compound, symmetry, case, method, remark, highest phonon wavenumber at q = 0 (without LO–TO splitting) [1/cm]
SrZnSeO5, "C2/c, no. 15", lattice parameters set to SrZnTeO5 values, HSE, without LO-TO splitting, 684
ordered Sn0.375Si0.125Ge0.5, "R3m, no. 160", -, r²SCAN, without LO-TO splitting, 367